Computed values

| Crystal | Case | Functional | Remark | d<sub>max</sub>(O-O) within the adsorbate [Å] |
|---|---|---|---|---|
| O<sub>3</sub> adsorbed on the (111) surface of Ir precovered with 2.5 Me-amd per nm² | 1.61 nm² cell, Me-amd: N,N'-dimethylacetamidinate | rev-vdW-DF2 | includes a transfer of charge that depends on the cell, and is probably overstated; an adsorbed state may be short-lived; only a state on top of the layer, and a chemisorbed one may have been missed; it may split as it lands | 1.34 |